compound & space group & theory & ΔE$_{f}$ [eV per atom] \\
\hline
TiTaSb & I4/mmm & vdW-DF3-opt1 & -0.3 \\
ordered PdIn$_{0.5}$Al$_{0.5}$ & P4/mmm & N12 & -0.7 \\